Computed values

With DD-PBE0 on HSE06 geometries, we obtain for a vacant Si site adjacent to a substitutional S impurity at the C site (Va_{Si}–S_{C}) in 4H-SiC (4H, Q = 0, S = 1, h-site C plus h-site Si, pseudo-Cs) (remark: such values missed their lab check; not corrected for spin contamination) a zero-field splitting D (spin-spin part only) of 1823 MHz and a size of the zero-field splitting E (spin-spin part only) of 187 MHz.
Calculations on a vacant Si site (Va_{Si}) in tetragonal ZrSiO4 (I4_1/amd, No. 141) (spin-1 center in the 0 charge state, symmetry close to C1) with PBEsol on HSE06 geometries (remark: such values missed their lab check; a lower, rearranged state exists; the state is in doubt; not corrected for spin contamination) yield a zero-field splitting D (spin-spin part only) of 44361 MHz and a size of the zero-field splitting E (spin-spin part only) of 204 MHz.